Simulation summary

With r2SCAN meta-GGA, we obtain for orthorhombic Br6Cl18Cs7RbSn4 in Cmm2 a magnetic moment per atom of 0.0 μB/atom.
With r2SCAN+U, we obtain for monoclinic InMnO6Rb6 in P21 (remark: the magnetic order is undecided) a magnetic moment per atom of 0.3 μB/atom.
Calculations on orthorhombic Fe5Ir3 in Cmmm with r2SCAN meta-GGA yield a magnetic moment per atom of 2.3 μB/atom.
With r2SCAN meta-GGA, we obtain for GaSiCN in I212121 a magnetic moment per atom of 0.0 μB/atom.
With r2SCAN+U, we obtain for orthorhombic Cu2MgO3 in Pmmn a magnetic moment per atom of 0.0 μB/atom.
Calculations on monoclinic B2LuO6Y in C2/m with r2SCAN0 yield a magnetic moment per atom of 0.0 μB/atom.
With r2SCANh, we obtain for monoclinic F3La3N2 in C2/m a magnetic moment per atom of 0.0 μB/atom.
Calculations on orthorhombic GePdSe in Pca21 with r2SCAN+rVV10 yield a magnetic moment per atom of 0.0 μB/atom.
With r2SCAN+D4, we obtain for Ti2Te in P4/nmm (remark: the magnetic order is undecided) a magnetic moment per atom of 0.0 μB/atom.
With r2SCAN meta-GGA, we obtain for orthorhombic FeMnPt2 in Pmmm a magnetic moment per atom of 0.0 μB/atom.
With r2SCAN meta-GGA, we obtain for orthorhombic PdSeSn in Pca21 a magnetic moment per atom of 0.0 μB/atom.
With r2SCAN meta-GGA, we obtain for rhombohedral Bi6S4Sr in R-3m a magnetic moment per atom of 0.0 μB/atom.